| Crystal | System | Method | Remark | Result |
|---|---|---|---|---|
| the reaction SiI4* → SiI3* + I* on Si-terminated Mo5Si3(110) | - | r2SCAN+rVV10//rev-vdW-DF2 | the same calculation in rev-vdW-DF2 missed its lab check; the barrier may be too low, as DFT didn't follow the whole path; it probably has a faster way to split | Ea from the adsorbed reactant 0.38 eV; transition-state energy relative to the gas-phase reactant -2.26 eV |
| Si3H8* → SiH3SiH2* + SiH3* on Si-terminated Mo3Si(110) with 8.9 preadsorbed Si atoms/nm² | 1.35 nm² cell | optB88-vdW//rev-vdW-DF2 | the same calculation in rev-vdW-DF2 missed its lab check on clean surfaces' barriers | Ea from the adsorbed reactant 0.91 eV; reverse activation energy relative to the separately adsorbed products 2.01 eV; transition-state energy relative to the gas-phase reactant 0.20 eV |